DFT results

Q: What does r2SCAN+rVV10 give for an O vacancy near the interface of amorphous HfO2 on amorphous InGaZnO4 (0.7 Å into the amorphous HfO2 from interface 2, total charge 0, reaction: the O vacancy + H2 → 2 H on its cations) (remark: one path at one site in one model; a lower spin state wasn't relaxed; not checked against measurements)?
A: The reverse barrier is 0.94 eV.

Q: What does DFT (PBEsol) give for random vacancies on the Pd sublattice of Pd2Si (palladium silicide) (P-62m, #189) (concentration 5% on the palladium sublattice, 3.2 per 100 sites overall)?
A: The density of states at the Fermi level is 0.20 states/(eV atom).

Q: What does r2SCAN+rVV10 give for an F atom (bonded to Ir of the surface; one of 3 alike) of reacted ClF3 (split into Cl (on Ir) and 3 × F (on Ir)) on Ir(111) slab with a p(2×2) array of O adatoms in threefold fcc positions (¼ monolayer) (coverage 0.98 × 10¹⁴ cm⁻²) (remark: other products may be lower)?
A: The bond length F-Ir (to the surface) is 1.94 Å and the height above the adsorbate-free surface's top heavy atom is 0.7 Å.

Task: estimate the r2SCAN + Boltzmann transport with electron-phonon scattering result for Pt2Mo-type VNi2 (Immm) (axes a < b < c) (remark: this method missed its lab check).
Answer: phonon-limited resistivity at 295 K (along a) 9.44 μΩ cm, phonon-limited resistivity at 295 K (along b) 13.2 μΩ cm, phonon-limited resistivity at 295 K (along c) 41.8 μΩ cm, phonon-limited resistivity at 295 K (from the conductivity's mean over directions) 14.6 μΩ cm and electron mean free path at 295 K, as ρλ over the phonon-limited resistivity 4.72 nm

Q: What does rev-vdW-DF2//r2SCAN+rVV10 give for the reaction O-[C5H15N2Si]* + Ru(EtCp)2 → O-Ru(EtCp)* + [C5H15N2Si]EtCp (Ru(EtCp)2 = bis(ethylcyclopentadienyl)ruthenium) at a full inhibitor layer of tris(dimethylamino)(methyl)silane (bound by SiMe(NMe2)3 + H* → SiC5H15N2* + C2H7N; 1.4 per nm²) on amorphous SiO2 with 4.1 OH per nm² (1.45 nm² cell) (remark: not checked against measurements; from a constrained structure, not a true saddle; one patch of a glass that a learned potential made; the slab has a lower form)?
A: The transition-state energy (relative to the separated reactants) is 3.97 eV and the activation barrier (from the adsorbed state) is 4.78 eV.

Task: estimate the HSE06 hybrid DFT result for normal Si-Si bond near the interface between Si(001) and SiO2 (distance to interface 2 = 0.2 Å, in a-SiO2, nearest neighbors 1 × O, 3 × Si) (remark: one site in one model; shallow levels aren't counted).
Answer: stable charge across the gap of Si 0.00 e

Task: estimate the rev-vdW-DF2 result for atomic fluorine on Ni-terminated delta-Ni2Si(100) (axes b < a < c) (1.05 nm² surface supercell) (remark: not checked against measurements; the surface itself rearranges; at best metastable in rev-vdW-DF2; may be far too high, as forms that rebuild the surface were set aside).
Answer: mean formation energy per adsorbate (13.4 per nm², against F2(g)) -3.18 eV

Task: estimate the ωB97X-D3(BJ) result for gaseous NiI(NH2) (name: amidoiodonickel).
Answer: Hirshfeld charge on the Ni atom 0.35 e, Hirshfeld charge on the I atom -0.27 e, Hirshfeld charge on the amido ligand -0.09 e, Hirshfeld spin population on the Ni atom 1.60, Hirshfeld spin population on the I atom 0.06 and Hirshfeld spin population on the amido ligand 0.34

Task: estimate the r2SCAN+rVV10 result for the reaction OH* + BuSH → SBu* + H2O (BuSH = butanethiol) on O-covered TiN(111) (1 ML O in the sites the next N layer would occupy), 1/3 of the O carrying H (0.93 nm² surface unit cell).
Answer: length of the new Ti-S bond in the product 2.43 Å

Task: estimate the r2SCAN with a full core hole result for an O atom (neighbours Zn at 1.87 Å (which has 4 O), In at 2.03 Å (5 O), In at 2.14 Å (6 O); 2.9 Å from the defect) at an O vacancy (charge +2; the missing O was bonded to 2 In and 1 Ga; nearest metals In at 2.2 Å, Ga at 2.5 Å, Zn at 3.2 Å, Zn at 3.3 Å and In at 3.3 Å) in amorphous mixed oxide of indium, gallium and zinc in the atomic proportions 5:1:6 (1 eV broadening, energies calibrated against the measured ZnO peak) (remark: not checked against measurements; a learned potential made the glass; includes a lasting rearrangement of the glass).
Answer: peak cross-section of the O K-edge absorption (1st of 3 peaks) 0.87 Mb, peak cross-section of the O K-edge absorption (2nd of 3 peaks) 0.63 Mb and peak cross-section of the O K-edge absorption (3rd of 3 peaks) 0.52 Mb

Q: What does ωB97X-D3(BJ) give for the gas-phase silylation TaF5 + SiH2Cl2 → Ta(SiHCl2)F4 + HF?
A: The Ta-F distance (reacting bond in the first reactant) is 1.85 Å, the Ta-F Mayer bond order (reacting bond in the first reactant) is 1.07, the Hirshfeld charge on the Ta in the first reactant is 1.04 e, the H-Si distance (reacting bond in the second reactant) is 1.47 Å and the H-Si Mayer bond order (reacting bond in the second reactant) is 0.94.

Q: What does LAK + Boltzmann transport with a constant mean free path give for SrIn4 (I4/mmm, #139) (r2SCAN lattice parameters and atomic positions) (remark: the same calculation in r2SCAN missed its lab check; so anisotropic that a polycrystal's value can lie far from the mean)?
A: The ordinary weak-field Hall coefficient at 295 K (negative if electron-like) (field along a) is 7.79 ×10⁻¹⁰ m³/C, the ordinary weak-field Hall coefficient at 295 K (negative if electron-like) (field along c) is 13.3 ×10⁻¹⁰ m³/C and the ordinary weak-field Hall coefficient at 295 K (negative if electron-like) (averaged over directions) is 9.63 ×10⁻¹⁰ m³/C.

Task: estimate the ωB97M-V/SMD//B3LYP-D4 with 12 explicit outer waters result for the aqueous equilibrium [Fe(H2O)6]²⁺ + Cl⁻ ⇌ [FeCl(H2O)5]⁺ + H2O (remark: this method missed its lab check; the method's mean absolute error on like measurements is 1.8 log units).
Answer: log10 of the binding constant at 25 °C -0.9 and standard Gibbs energy of reaction at 25 °C 5.4 kJ/mol

Task: estimate the HSE06 (partly with r2SCAN force constants) + T-matrix and Boltzmann transport result for a chromium dopant on a silicon site in beta-silicon nitride (P63/m, #176) (defect conc. 1E20/cm³, zero charge, 2 unpaired e⁻, temp. 300 K, relaxation-time approx.) (remark: the same calculation in r2SCAN missed its lab check; leaves out scattering by the defect's spin or reorientation; this method makes the pure crystal's conductivity far too high).
Answer: phonon frequency (below which 50% of the heat is carried) 3.4 THz and phonon mean free path (below which 50% of the heat is carried) 420 nm

Q: What does r2SCAN-D4//ωB97X-D3(BJ) give for the gas-phase dissociative ionization e⁻ + SiMe2(OEt)2 → SiMe2(OEt) + OEt⁺ (rearranged) + 2 e⁻ (remark: not checked against measurements)?
A: The thermochemical threshold energy at 0 K is 11.26 eV.

Q: What does rev-vdW-DF2 give for the reaction RhCl(PF3)* → Rh(PF3)* + Cl* on Al/Rh-terminated RhAl(110) (remark: this method puts whole depositions too far uphill)?
A: The reaction energy (each species adsorbed separately) is 0.16 eV.

Q: What does r2SCAN+rVV10 give for NEt3 adsorbed on amorphous HfO2 with 6.7 OH per nm² (molecular adsorbate, areal density 0.84 nm⁻²) (remark: one small patch, and a learned potential made the glass)?
A: The net Bader charge on the adsorbate is 0.02 e and the vacuum level shift on adsorption is -0.35 eV.

Q: What does r2SCAN meta-GGA give for polar orthorhombic (space group No. 29) Hf0.5Zr0.5O2 co-substituted with Y (6.25% of cation sites) and Ti (3.12% of cation sites) plus compensating O-site vacancies (1.56% of O sites) (zero pressure, one Zr15Hf14Y2TiO63 SQS) (remark: not checked against measurements)?
A: The lattice constant a is 5.262 Å, the lattice constant b is 5.073 Å and the lattice constant c is 5.103 Å.

Q: What does detailed balance with unit sticking on r2SCAN+rVV10//rev-vdW-DF2 give for Ti5Si3(0001) slab, Si/Ti-terminated, with adsorbed atomic F (remark: the same calculation in rev-vdW-DF2 missed its lab check on binding energies; run without spin, with rev-vdW-DF2's change with spin added; the program warned about an electronic state)?
A: The log10 of the desorption rate constant in s⁻¹ (200 °C) is -53.2, the log10 of the desorption rate constant in s⁻¹ (300 °C) is -41.3 and the log10 of the desorption rate constant in s⁻¹ (400 °C) is -33.0.

Task: estimate the r2SCAN meta-GGA result for a Zn atom (neighbours O at 1.95, 1.96 and 1.97 Å; nearest metal Zn at 2.69 Å; 1.88 Å from the defect) with the most spin in its sphere at an O vacancy (charge +1; the missing O was bonded to 3 In and 1 Zn; nearest metals Zn at 1.9 Å, In at 2.1 Å, In at 2.2 Å, In at 2.8 Å and Zn at 3.0 Å) in amorphous mixed oxide of indium, gallium and zinc in the atomic proportions 5:1:3 (remark: not checked against measurements; a learned potential made the glass; it may ionize in a larger cell; the isotropic part lacks core polarization; this form is never the stable one in HSE06).
Answer: isotropic ⁶⁷Zn hyperfine coupling 246 MHz, principal ⁶⁷Zn hyperfine value (smallest in size) 237 MHz, principal ⁶⁷Zn hyperfine value (middle in size) 240 MHz and principal ⁶⁷Zn hyperfine value (largest in size) 262 MHz

Task: estimate the DFT-LDA result for Al,Nb-codoped polar orthorhombic ZrO2 (Pca2₁) with 12.5% Al and 12.5% Nb on the cation sites (zero stress, one Zr24Al4Nb4O64 SQS supercell, best unconstrained minimum-energy path found for switching 32 f.u.) (remark: not checked against measurements).
Answer: switching barrier 8.1 meV per formula unit

Q: What does r2SCAN+rVV10 give for the reaction Si-O + H2 → Si-H + H-O of one molecule with one Si-O bond in amorphous silicon oxycarbide with 9% C and no H (modelled as Si42C10O64) (at one 1.68 Å bond picked for a low product, with the attacked Si bonded to 3 O and 1 C, and the leaving O to 2 Si at an angle of 125° to the bond, in the product) (remark: the glass is a bond-switching model)?
A: The distance from the attacked Si to the leaving O is 3.46 Å, the distance from the attacked Si to the molecule's attacking H is 1.46 Å, the distance from the molecule's attacking H to the transferred H is 1.97 Å and the distance from the leaving O to the transferred H is 0.96 Å.

Task: estimate the ωB97M-V//ωB97X-D3(BJ) result for the gas-phase dissociative ionization e⁻ + AlMe(OH)2 → Al(OH)2 + CH3⁺ + 2 e⁻ (remark: not checked against measurements).
Answer: thermochemical threshold energy at 0 K 13.43 eV

Task: estimate the optB88-vdW//rev-vdW-DF2 result for loss of one H atom from adsorbed CH3C(CH2)NH2 to the surface, forming CH3C(CH2)NH* and H*, on Si-terminated NiSi2(111) (remark: not checked against measurements).
Answer: reaction energy (each species adsorbed separately) -0.38 eV

Task: estimate the r2SCAN+rVV10 result for a surface Ru atom (bonded to 6 Al and 4 Ru, and to Cl and Al of the adsorbate; 0.1 Å above the adsorbate-free surface's top heavy atom) beside reacted AlMeCl2 (split into CH3AlCl (on Ru) and Cl (on Al and Ru)) on clean RuAl(110) surface (coverage 1.00 × 10¹⁴ cm⁻²) (remark: other products may be lower).
Answer: shortest bond length Ru-Al 2.55 Å, longest bond length Ru-Al 2.69 Å, shortest bond length Ru-Ru 2.93 Å, longest bond length Ru-Ru 3.14 Å, bond length Ru-Cl (to the adsorbate) 2.50 Å and bond length Ru-Al (to the adsorbate) 2.65 Å

Q: What does r2SCAN meta-GGA give for an O atom (bonded to 1 In, 1 Ga and 2 Zn; 3.46 Å from the defect) at an O vacancy (charge +2; the missing O was bonded to 3 In and 1 Zn; nearest metals In at 2.2 Å, In at 2.6 Å, Zn at 2.7 Å, In at 2.7 Å and In at 3.3 Å) in amorphous mixed oxide of indium, gallium and zinc in the atomic proportions 2:1:1 (remark: such values missed their lab check; a learned potential made the glass; includes a lasting rearrangement of the glass)?
A: The quadrupole coupling C_Q of ¹⁷O is 3.78 MHz and the field-gradient asymmetry η is 0.78.

Q: What does r2SCAN meta-GGA give for a Si dangling bond (backed by two Si and one Ge, a model of the Pb1 centre) near the interface of SiO2/Si0.5Ge0.5(001) strained to Si (1.0 Å into the Si0.5Ge0.5 from interface 1, total charge +1, reaction: Si-H + H on an anion → bare Si + H2) (remark: one path at one site in one model; a lower spin state wasn't relaxed; the same calculation in HSE06 missed its lab check)?
A: The energy of the transition state relative to the neutral dangling bond alone, H2 in the gas and a hole at the valence edge of Si0.5Ge0.5 is 0.93 eV.

Task: estimate the PBE0-D3(BJ)//ωB97X-D3(BJ) result for the gas-phase dissociative electron attachment e⁻ + Ir(MeCp)(C4H6) → Ir(C4H6) + MeCp⁻ (ligand: butadiene) (remark: not checked against measurements).
Answer: thermochemical threshold energy at 0 K 3.88 eV

Task: estimate the r2SCAN+rVV10 result for the reaction [C2H5O]* + Hf(OtBu)4 → OtBu* + [C2H5O]Hf(OtBu)3 (Hf(OtBu)4 = tetrakis(tert-butoxo)hafnium) at a full inhibitor layer of ethanol (bound by EtOH → C2H5O* + ½ H2; 5.7 per nm²), less one molecule per cell, on bare Ru(0001) (1.57 nm² cell) (remark: an unconfirmed saddle).
Answer: Bader charge of the reacting Ru atom at the transition state 0.14 e and Bader charge of the reacting Hf atom at the transition state 2.67 e

Q: What does r2SCAN-D4/SMD//B3LYP-D4 with no outer waters and a literature proton hydration energy give for the acid dissociation [VO(H2O)5]²⁺ ⇌ [VO(OH)(H2O)4]⁺ + H⁺ in water (remark: the same calculation in ωB97M-V/SMD missed its lab check; the method's mean absolute error on like measurements is 4.0 log units)?
A: The pKa at 25 °C is -1.1.

Task: estimate the r2SCAN+rVV10//rev-vdW-DF2 result for the reaction SiH3* → SiH2* + H* on Cu(111) (remark: the same calculation in rev-vdW-DF2 missed its lab check).
Answer: activation barrier from the adsorbed reactant 0.28 eV

Task: estimate the transition-state theory on r2SCAN-D4//PBE0-D3(BJ) result for the gas-phase reaction PEt3 + H2O → PEt2(OH) + C2H6 (remark: not checked against measurements; the barrier from the reactants' complex may be much higher).
Answer: log10 of the rate per molecule in s⁻¹ under 100 Pa of the co-reactant (200 °C) -28.4, log10 of the rate per molecule in s⁻¹ under 100 Pa of the co-reactant (300 °C) -23.0 and log10 of the rate per molecule in s⁻¹ under 100 Pa of the co-reactant (400 °C) -19.1